PdCuSn2 [P-3m1] by PET-OMat-S (machine-learned potential) (remark: without LO-TO splitting) => highest optical phonon frequency at Γ 210 1/cm
ThCr2Si2-type LaCo$_{2}$Si$_{2}$ [I4/mmm] by DFT-PBEsol => DOS within ~0.2 eV of E$_{F}$ 0.779 states/eV per atom, shear modulus (VRH average) 79.30 GPa, E$_{VRH}$ 198.2 GPa, elastic modulus C$_{11}$ 239.7 GPa, elastic modulus C$_{12}$ 84.25 GPa, elastic modulus C$_{13}$ 100.8 GPa
AlGaNAs [Pmm2] by DFT-PBEsol => density ρ 4.816 g/cm^3, average nearest-neighbor distance ⟨d$_{NN}$⟩ 2.091 Å, a-axis length 3.494 Å, b lattice parameter 3.624 Å, length of lattice vector c 5.055 Å, mean distance between the aluminum site and the 2 closest atoms 1.959 Å
Mg$_{2}$Ni$_{3}$N [R$\bar{3}$m] by DFT (r2SCAN) => V/N 11.5 Å3/atom